| compound | space group | theory | width of the hyperbolic region [eV] | average imaginary part of the interband relative permittivity (800–2500 nm) |
|---|---|---|---|---|
| CaSc2MgAu4 | R-3m | DFT (r2SCAN) | 0.00 | 42 |
| LuB4 | P4/mbm | DFT (r2SCAN) | 0.00 | 28 |
| LaPdPt3B | P6/mmm | DFT (r2SCAN) | 0.00 | 36 |
| La6AuIn | I4/mmm | DFT (r2SCAN) | 0.00 | 57 |